Computed values

Ni2TmB2C [I4/mmm, #139] by DFT-r2SCAN -> average Bader volume per Tm atom 13.1 Å3, average Bader volume per Ni atom 11.7 Å3, average Bader volume per B atom 6.4 Å3, average Bader volume per C atom 13.7 Å3
intermetallic Mg4Ag3Au [R-3m, #166] by DFT-r2SCAN -> average Bader volume per Mg atom 6.1 Å3, average Bader volume per Ag atom 28.2 Å3, average Bader volume per Au atom 33.7 Å3
ThCr2Si2-type Ni2CeAs2 by DFT-r2SCAN -> average Bader volume per Ce atom 20.0 Å3, average Bader volume per Ni atom 12.6 Å3, average Bader volume per As atom 19.2 Å3
Sr3SeO6 [Cc, #9] by DFT-r2SCAN -> average Bader volume per Sr atom 16.0 Å3, average Bader volume per Se atom 6.3 Å3, average Bader volume per O atom 13.4 Å3
intermetallic La2PdIn8 [P4/mmm, #123] by DFT-r2SCAN -> average Bader volume per La atom 23.4 Å3, average Bader volume per Pd atom 21.9 Å3, average Bader volume per In atom 26.5 Å3
Tl3GeF7 [Cm, #8] by r2SCAN+rVV10 -> average Bader volume per Tl atom 29.5 Å3, average Bader volume per Ge atom 5.5 Å3, average Bader volume per F atom 14.7 Å3
AlRbP2Se7 [C2, #5] by r2SCAN+rVV10 -> average Bader volume per Rb atom 29.8 Å3, average Bader volume per Al atom 5.6 Å3, average Bader volume per P atom 15.1 Å3, average Bader volume per Se atom 34.0 Å3
intermetallic Ca2Ni3Rh [R-3m, #166] by DFT-r2SCAN -> average Bader volume per Ca atom 12.4 Å3, average Bader volume per Ni atom 16.0 Å3, average Bader volume per Rh atom 20.9 Å3